Computed values

compound	symmetry	case	theory	result	experiment
Ba1 Mg1 O6 Sr1 W1	P4/nmm, no. 129	-	r²SCAN	density ρ 6.84 g/cm3; decomposition energy (negative if stable) 4 meV atom⁻¹; atomisation energy per atom 6.06 eV/atom	-
InAsO₄·H₂O	P1̄, no. 2	-	r²SCAN	density ρ 4.56 g/cm3; decomposition energy (negative if stable) 2 meV atom⁻¹; atomisation energy per atom 4.08 eV/atom	InAsO4(H2O) (triclinic): density 4.598 g/cm³ (calculated from X-ray cell)
NaNbS2	P63/mmc	-	r²SCAN	density ρ 4.18 g/cm3; decomposition energy (negative if stable) -53 meV atom⁻¹; atomisation energy per atom 4.79 eV/atom	-
Bi1 Cd1 P1	C2, no. 5	-	r2SCAN+rVV10	density ρ 7.16 g/cm3; decomposition energy (negative if stable) 117 meV atom⁻¹; atomisation energy per atom 2.45 eV/atom; total DOS at the Fermi energy 0.01 per eV per atom	-
Mn2AlC	P63/mmc	-	r²SCAN	density ρ 5.47 g/cm3; decomposition energy (negative if stable) -12 meV atom⁻¹; atomisation energy per atom 4.62 eV/atom; total DOS at the Fermi energy 0.33 per eV per atom	-
Ba4 Fe2 O11 Y2	Pmc2₁, no. 26	-	r²SCAN	density ρ 5.66 g/cm3; decomposition energy (negative if stable) 3 meV atom⁻¹; atomisation energy per atom 5.81 eV/atom	-
Ag1 Mg2 Pd1	P4/mmm, no. 123	-	r²SCAN	density ρ 6.46 g/cm3; decomposition energy (negative if stable) 0 meV atom⁻¹; atomisation energy per atom 3.06 eV/atom; total DOS at the Fermi energy 0.32 per eV per atom	-
Bi2 O10 Se3	C2/c, no. 15	-	r2SCAN+rVV10	density ρ 6.23 g/cm3; decomposition energy (negative if stable) -23 meV atom⁻¹; atomisation energy per atom 3.84 eV/atom	-
Te1 Zn1	F4̄3m, no. 216	-	r2SCAN+rVV10	density ρ 5.70 g/cm3; decomposition energy (negative if stable) -363 meV atom⁻¹; atomisation energy per atom 2.63 eV/atom	density 5.636 g/cm³ (cubic, single crystal, 298 K), cohesive energy 2.28 eV per atom (heats of formation)
Ga1 Sc4 Te3	P2/c, no. 13	-	r²SCAN	density ρ 5.32 g/cm3; decomposition energy (negative if stable) 29 meV atom⁻¹; atomisation energy per atom 4.39 eV/atom; total DOS at the Fermi energy 0.37 per eV per atom	-
h-ScRuSi	-	-	r²SCAN	density ρ 6.28 g/cm3; decomposition energy (negative if stable) -89 meV atom⁻¹; atomisation energy per atom 5.97 eV/atom; total DOS at the Fermi energy 0.21 per eV per atom	-
D024 ZrPt₃	-	-	r²SCAN	density ρ 17.25 g/cm3; decomposition energy (negative if stable) -139 meV atom⁻¹; atomisation energy per atom 6.78 eV/atom; total DOS at the Fermi energy 0.11 per eV per atom	-
P1 Sc3	Cmcm, no. 63	non-spin-polarized	r²SCAN	density ρ 3.35 g/cm3; atomisation energy per atom 4.75 eV/atom; total DOS at the Fermi energy 0.914 per eV per atom	-
Ni2 P1 Pd1	Cmcm, no. 63	-	r²SCAN	density ρ 8.94 g/cm3; decomposition energy (negative if stable) -25 meV atom⁻¹; atomisation energy per atom 4.68 eV/atom; total DOS at the Fermi energy 0.41 per eV per atom	-
O7 Si2 V2	P1̄, no. 2	-	r2SCAN+U	density ρ 3.77 g/cm3; decomposition energy (negative if stable) 44 meV atom⁻¹	-
In1 Se3 Si1	P3̄1m, no. 162	-	r²SCAN	density ρ 4.81 g/cm3; decomposition energy (negative if stable) -31 meV atom⁻¹; atomisation energy per atom 3.55 eV/atom	-
Cu3 Ga1	P6₃/mmc, no. 194	-	r²SCAN	density ρ 8.91 g/cm3; decomposition energy (negative if stable) -4 meV atom⁻¹; atomisation energy per atom 3.74 eV/atom; total DOS at the Fermi energy 0.30 per eV per atom	-
Ni4 Zn1	I4/m, no. 87	-	r²SCAN	density ρ 9.13 g/cm3; decomposition energy (negative if stable) 19 meV atom⁻¹; atomisation energy per atom 4.10 eV/atom; total DOS at the Fermi energy 0.80 per eV per atom	-
C5 Mo1 Ti4	P6₃/mmc, no. 194	-	r²SCAN	density ρ 5.71 g/cm3; decomposition energy (negative if stable) 0 meV atom⁻¹; atomisation energy per atom 7.09 eV/atom; total DOS at the Fermi energy 0.09 per eV per atom	-
Ca1 P4 Sr2	Fdd2, no. 43	-	r²SCAN	density ρ 3.22 g/cm3; decomposition energy (negative if stable) 15 meV atom⁻¹; atomisation energy per atom 3.89 eV/atom	-
Ge1 Hf3 O8	I4̄2m, no. 121	-	r2SCAN+rVV10	density ρ 9.50 g/cm3; decomposition energy (negative if stable) 10 meV atom⁻¹; atomisation energy per atom 7.28 eV/atom	-
Co1 O6 Si2 Zn1	C2/c, no. 15	-	r2SCAN+U	density ρ 4.16 g/cm3; decomposition energy (negative if stable) 12 meV atom⁻¹	-
Ir7 Sc4 Si6	Im3̄m, no. 229	-	r²SCAN	density ρ 10.90 g/cm3; decomposition energy (negative if stable) -29 meV atom⁻¹; atomisation energy per atom 6.64 eV/atom; total DOS at the Fermi energy 0.37 per eV per atom	-
Ba2 O7 V2	P1̄, no. 2	-	r2SCAN+U	density ρ 4.50 g/cm3; decomposition energy (negative if stable) -19 meV atom⁻¹	-
Cu2 P2 Zr1	P3̄m1, no. 164	-	GGA-PBEsol	density ρ 6.20 g/cm3; decomposition energy (negative if stable) -36 meV atom⁻¹; total DOS at the Fermi energy 0.14 per eV per atom	-
B6 Co21 In2	Fm3̄m, no. 225	-	r²SCAN	density ρ 8.70 g/cm3; decomposition energy (negative if stable) 60 meV atom⁻¹; atomisation energy per atom 4.93 eV/atom; total DOS at the Fermi energy 0.85 per eV per atom	-
As1 Li1 O4 Sr1	Pna2₁, no. 33	-	r²SCAN	density ρ 3.94 g/cm3; atomisation energy per atom 4.81 eV/atom	-
Al1 S1	R3m, no. 160	-	r²SCAN	density ρ 2.16 g/cm3; decomposition energy (negative if stable) 18 meV atom⁻¹; atomisation energy per atom 4.29 eV/atom	-
Be1 Mg2 N2	I4/mmm, no. 139	-	r²SCAN	density ρ 2.68 g/cm3; decomposition energy (negative if stable) 139 meV atom⁻¹; atomisation energy per atom 4.29 eV/atom	-
Ag2 Au2 In1	C2/m, no. 12	-	r²SCAN	density ρ 13.25 g/cm3; decomposition energy (negative if stable) 24 meV atom⁻¹; atomisation energy per atom 3.12 eV/atom; total DOS at the Fermi energy 0.27 per eV per atom	-
Be2 P2 Sr1	P3̄m1, no. 164	-	LAK	density ρ 3.15 g/cm3; decomposition energy (negative if stable) 32 meV atom⁻¹	-
Co4GaSn3	R3	-	r²SCAN	density ρ 9.26 g/cm3; decomposition energy (negative if stable) 194 meV atom⁻¹; atomisation energy per atom 3.79 eV/atom; total DOS at the Fermi energy 0.22 per eV per atom	-